Within PBEsol, BaZrSb2O8 (P-3m1) is found to have a ΔEf of -2.08 eV atom⁻¹.
Within BEEF-vdW, Ca4GeAs (P4/mmm) is found to have a lowest Γ-point phonon frequency excluding acoustic modes (imaginary reported as negative) of 78.00 cm-1.